{"formula": "Zn diffusion in the fcc Al matrix, away from grain boundaries", "xc": "r2SCAN meta-GGA", "remark": "this method missed its lab check", "E(substitutional Zn) − E(most stable Zn state there) [eV]": 0.00, "relative stability of the Zn_Al–V_Al pair (energy above the most stable Zn state there) [eV]": 0.69}